PET-OMat-S (machine-learned potential) run on ZnNiRuZr (space group Pmmm) finished: cell volume per atom = 14.8 Å^3/atom
HISS run on PtCaSiGe2 (space group I4mm) finished: cell volume per atom = 18.7 Å^3/atom